First-principles data

Task: estimate the DFT-r2SCAN result for LaLuAl$_{2}$O$_{6}$ [#164] (biaxial ε$_{∥}$ = +1.5%, (11$\bar{2}$0) plane).
Answer: hole mass (harmonic mean over directions) 1.970 m_e, energy relative to the unstrained cell 3.562 meV/atom and mean in-plane stress, positive in tension 3.299 GPa

Q: What does DFT-r2SCAN give for ZrVSe$_{4}$ [#7] (biaxial ε$_{∥}$ = -3.6%, (001) plane)?
A: The density of states within about 0.4 eV of the Fermi level is 0.280 states/eV per atom, the spin polarisation near the Fermi level is 56.12 % and the largest spin moment on one atom is 1.393 μB.